{"compound": "Nb2AlC MAX phase", "space_group": "P63/mmc", "method": "DFT (r2SCAN)", "V/N [Å3/atom]": 15}
{"compound": "Fm-3m PbTe(100) on I4/mmm SrO2(001)", "method": "r²SCAN+rVV10", "work of separation per unit area [J/m²]": 0.401, "minimum interfacial distance [angstrom]": 3.05, "interface dipole potential [eV]": 0.322}
{"compound": "Pm-3m HoRh (100) on Fm-3m CaO (100), lattice match 2", "method": "r²SCAN+rVV10", "minimum interfacial distance [angstrom]": 2.25, "interface dipole potential [eV]": 2.42}
{"compound": "I-42m Zr3GeO8 (001) on R-3m GeSb2Te4 (0001)", "method": "r²SCAN+rVV10", "work of separation per unit area [J/m²]": 0.339, "minimum interfacial distance [angstrom]": 3.22}
{"compound": "HfNa2O3", "space_group": "Pnma", "system": "partner: Au(111), face: (0 1 1)", "method": "r²SCAN+rVV10", "r2SCAN+rVV10 work of adhesion Wad with Au(111) [J/m²]": 0.58, "ratio of work of adhesion to work of cohesion for the interface with Au(111) (DFT, r2SCAN+rVV10)": 0.24, "interface energy with Au(111) (r2SCAN+rVV10) [J/m²]": 1.29}
{"compound": "La2ZnBi4", "space_group": "P-4m2", "method": "DFT (r2SCAN)", "Wad on MgO(001) (r2SCAN) [J/m²]": 0.23, "wetting ratio on MgO(001) (r2SCAN)": 0.15}
{"compound": "F-43m ZnS (110) on R-3c CaCO3 (21-34)", "method": "r²SCAN+rVV10", "work of separation per unit area [J/m²]": 0.500, "minimum interfacial distance [angstrom]": 2.02, "interface dipole potential [eV]": 1.17}
{"compound": "bilayer with WTe2 on top of ZrSe2", "method": "r²SCAN+rVV10 with HSE06 band edges", "remark": "unreliable, as it has next to no gap", "CBO (WTe2 − ZrSe2) [eV]": 1.17}